DFT results

formula & symmetry & system & method & remark & result \\
\hline
CdHg3Se2Te2 & R3m & (11-20) surface, 8.9 Å film & BEEF-vdW & doubtful: it includes the strain energy of another functional's geometry & surface energy 0.14 J/m² \\
B2 AlPd & No. 221 & bismuth-on-aluminum substitution, 1 in every 16 substituted & r2SCAN+SOC & - & substitution energy 3.10 eV \\
GeSb2Se2Te2 & R-3m & - & MACE-MPA-0 (machine-learned potential) & - & shear modulus (Hill average) 11.35 GPa; Young's modulus (Hill average) 31.36 GPa; elastic constant C11 64.03 GPa; elastic constant C12 30.62 GPa; elastic constant C13 37.97 GPa; elastic constant C33 56.13 GPa \\
dichromium boride & - & thin film exposing the (010) face, thickness of about 7 Å, with substitution of the outermost Cr by Mn & PBEsol & doubtful & density of states within about 0.2 eV of the Fermi level 0.977 states/eV per atom; spin polarisation near the Fermi level -8.53 %; largest spin moment on one atom 2.354 μB \\
RbCuO₂ & C2/c & - & MACE-MPA-0 (machine-learned potential) & - & energy of formation -1.12 eV per atom \\
TiPdAl & P6₃/mmc & (10-10)-oriented surface, 15.4 Å thick & r2SCAN+SOC & - & work function 4.88 eV \\
CaB2H8 & P42/m & neutral H interstitial, 44-atom cell, from the pure elements & LDA & doubtful: it includes the strain energy of another functional's geometry & defect formation energy 2.25 eV \\
Rh₃Sn & I4/mmm & - & r2SCAN & - & volume 15.2 Å³ per atom \\
NbPdZn₂ & P4/mmm & (110)-oriented surface, 4.1 Å thick & rMS-RPBEl & doubtful: it includes the strain energy of another functional's geometry & surface energy 1.52 J/m² \\
Sc₂In₃AlN₆ & Pmm2 & point defect C_N (site 4 of 6), site fraction 1/12 & PBEsol & - & substitution energy 3.62 eV \\
In₄Ga₂As₃Sb₃ & P1 & point defect V_In (q = 0) (site 3 of 4), periodic cell with 36 atoms & HSE06 & - & calculated gap between filled and empty levels 0.000 eV \\
silver metaantimonate & C2/m & point defect Hᵢ (q = 0), 30-atom cell, μ_i = μ_i(pure element) & LDA & doubtful: it includes the strain energy of another functional's geometry & defect formation energy -0.41 eV \\
cubic niobium-three-tin & - & point defect Ti_Nb, site fraction 1/24 & r2SCAN & doubtful: the cells may differ in a second way, such as a distortion that only some of them made, so their differences needn't come from the stated change & mean distance from the doped site to its 14 nearest neighbours 3.076 Å \\
TaNbO₅ & C2 & point defect H_O (site 1 of 6), site fraction 1/20 & optB88-vdW & doubtful: it includes the strain energy of another functional's geometry & substitution energy 5.21 eV \\
RhPt₃ & I4/mmm & (100)-oriented surface, 5.8 Å thick & WC & - & calculated band gap 0.00 eV \\
BeCdSe₂ & Pmn2₁ & (100)-oriented surface, 11.7 Å thick & HSE06 & - & calculated band gap 2.96 eV \\